First-principles data

r²SCAN gives hexagonal GaHfNi [P-62m, hexagonal] an E_f of -0.67 eV/atom.
r²SCAN gives orthorhombic Ba2CeO4 [Imma, orthorhombic] an E_f of -3.16 eV/atom.
r2SCAN+rVV10 gives rhombohedral CsLiS4Sc2 [R-3m, rhombohedral] an E_f of -2.02 eV/atom.
r²SCAN gives W2CoNiSi2 [Ama2] an E_f of -0.40 eV/atom.